Computed values

| Compound | Case | Functional | Remark | C_Q(¹⁷O) [MHz] | Quadrupole asymmetry parameter η |
|---|---|---|---|---|---|
| a-InGaZnO4 at a low density of 5.53 g/cm³ | O atom (bonded to 2 In and 1 Zn; 1.83 Å from the defect) at an O vacancy holding one H (charge +1; as H on metal; the missing O was bonded to 3 In and 1 Zn; nearest metals In at 1.8 Å, In at 2.5 Å, In at 2.8 Å, In at 2.9 Å and Zn at 3.0 Å) | r2SCAN | such values missed their lab check; a learned potential made the glass | 4.88 | 0.65 |